First-principles data

DFT (LDA) run on Y5PtZn4 (P4/mmm), (110) surface plane, 10.0 Å film finished: density of electronic states g(E) within roughly 0.2 eV on either side of the Fermi level = 0.928 states/eV per atom
LDA+SOC run on alpha-neptunium, (001) surface plane, 3.5 Å film finished: density of electronic states g(E) within roughly 0.2 eV on either side of the Fermi level = 4.745 states/eV per atom
DFT (r2SCAN) run on Ir3Si, (101) film, about 11 Å thick finished: density of electronic states g(E) within roughly 0.2 eV on either side of the Fermi level = 0.700 states/eV per atom
DFT (r2SCAN) run on CaSc4Zn5 (P4/mmm), (101) surface plane, 9.9 Å film finished: density of electronic states g(E) within roughly 0.2 eV on either side of the Fermi level = 0.900 states/eV per atom
hybrid DFT (HSE06) run on Ni6Zn2C (Fm-3m), (111) surface plane, 16.6 Å film finished: density of electronic states g(E) within roughly 0.2 eV on either side of the Fermi level = 0.278 states/eV per atom
WC run on Pd2CuAl (I4/mmm), (100) surface plane, 12.0 Å film (remark: doubtful) finished: density of electronic states g(E) within roughly 0.2 eV on either side of the Fermi level = 0.330 states/eV per atom
DFT (r2SCAN) run on Fe4Pt3Ni (P4/mmm), (110) surface, 3.8 Å film finished: density of electronic states g(E) within roughly 0.2 eV on either side of the Fermi level = 0.823 states/eV per atom, near-EF spin polarization = -63.41 %, maximum spin magnetic moment on a single atom = 3.406 μB
DFT (r2SCAN) run on Ir2Rh3 (P21/m), (010) surface plane, 3.8 Å film finished: density of electronic states g(E) within roughly 0.2 eV on either side of the Fermi level = 1.926 states/eV per atom
BEEF-vdW run on Ti6RhNi5 (C2/m), (100) surface plane, 19.1 Å film finished: density of electronic states g(E) within roughly 0.2 eV on either side of the Fermi level = 1.189 states/eV per atom
hybrid DFT (HSE06) run on Hf2CuGe (P21/m), (010) surface, 5.6 Å film finished: density of electronic states g(E) within roughly 0.2 eV on either side of the Fermi level = 0.613 states/eV per atom
optB86b-vdW run on Pt3Ag2 (R-3m) finished: density of electronic states g(E) within roughly 0.2 eV on either side of the Fermi level = 0.851 states/eV per atom
DFT (r2SCAN) run on La8PtAu2, (110) thin film, about 10 Å thick (on the ordered crystal's own axes), with Lu for the outermost La finished: density of electronic states g(E) within roughly 0.2 eV on either side of the Fermi level = 1.167 states/eV per atom
DFT (PBEsol) run on NiCuZnAl (F-43m) finished: density of electronic states g(E) within roughly 0.2 eV on either side of the Fermi level = 0.329 states/eV per atom, average vF = 9.244 10⁵ m/s, shear modulus (VRH average) = 52.38 GPa, VRH Young's modulus = 141.0 GPa, elastic constant C11 = 173.0 GPa, elastic constant C12 = 143.0 GPa
DFT (LDA) run on La3In2Ga (P-3m1) finished: density of electronic states g(E) within roughly 0.2 eV on either side of the Fermi level = 0.641 states/eV per atom
WC run on WAl, (001) film, about 12 Å thick ({100} on the underlying cubic axes), with Pt for the outermost Al finished: density of electronic states g(E) within roughly 0.2 eV on either side of the Fermi level = 0.762 states/eV per atom
DFT (PBEsol) run on MgLaAg2 (P63/mmc) finished: density of electronic states g(E) within roughly 0.2 eV on either side of the Fermi level = 0.850 states/eV per atom, shear modulus (VRH average) = 23.62 GPa, VRH Young's modulus = 63.16 GPa, elastic constant C11 = 93.80 GPa, elastic constant C12 = 51.30 GPa, elastic constant C13 = 47.91 GPa
hybrid DFT (HSE06) run on YRhPO (P4/nmm) finished: density of electronic states g(E) within roughly 0.2 eV on either side of the Fermi level = 0.303 states/eV per atom
DFT (r2SCAN) run on BaGa5 (P6/mmm) finished: density of electronic states g(E) within roughly 0.2 eV on either side of the Fermi level = 0.446 states/eV per atom
hybrid DFT (HSE06) run on TiMo2NbC4 (C2/m), (010) surface plane, 6.1 Å film finished: density of electronic states g(E) within roughly 0.2 eV on either side of the Fermi level = 0.363 states/eV per atom
N12 run on TiRuRhIn (F-43m), (110) surface plane, 8.8 Å film finished: density of electronic states g(E) within roughly 0.2 eV on either side of the Fermi level = 0.580 states/eV per atom
DFT (PBEsol) run on Rh4Pt5, (110) film, about 12 Å thick ({100} on the underlying cubic axes), with Ir for the outermost Pt finished: density of electronic states g(E) within roughly 0.2 eV on either side of the Fermi level = 1.568 states/eV per atom
hybrid DFT (HSE06) run on Ta10W (C2/m), (100) surface plane, 11.7 Å film finished: density of electronic states g(E) within roughly 0.2 eV on either side of the Fermi level = 0.808 states/eV per atom
DFT (r2SCAN) run on Pd4CuSn (C2/m), (010) surface plane, 8.6 Å film finished: density of electronic states g(E) within roughly 0.2 eV on either side of the Fermi level = 0.399 states/eV per atom
SOGGA run on TaWSi4 (P4/mmm), (101) surface, 12.0 Å film finished: density of electronic states g(E) within roughly 0.2 eV on either side of the Fermi level = 0.431 states/eV per atom